Simulation summary

V_O–F complex near the a-SiO2/a-InGaZnO4 interface (1.6 Å into the amorphous SiO2 from interface 1) was studied in HISS (remark: one site in one model; a nearby site is lower; a lower state of another sort isn't counted; includes a wider rearrangement of the stack; not checked against measurements), where its binding energy of F relative to a free F atom (positive if bound), charge state +1 before and after binding equals 8.42 eV.
O-site C with added F close to the a-Al2O3/a-InGaZnO4 interface (1.2 Å into the amorphous InGaZnO4 from interface 1) was studied in HISS (remark: one site in one model; includes a wider rearrangement of the stack; not checked against measurements), where its binding energy of F relative to a free F atom (positive if bound), charge state +2 before and after binding equals 4.13 eV and its binding energy of F relative to a free F atom (positive if bound), charge state +1 before and after binding equals 3.84 eV.